DFT results

formula; system; functional; shortest nonbonded distance from adsorbate Pt to surface H [Å]; largest change in Pt-C bond length on adsorption [Å]; largest change in C-C bond length on adsorption [Å]
Pt(MeCp)Me3 adsorbed on Si(100)-(2×1), with one H on each dimer atom; coverage 0.85 per nm², intact; r2SCAN+rVV10; 3.07; 0.016; 0.011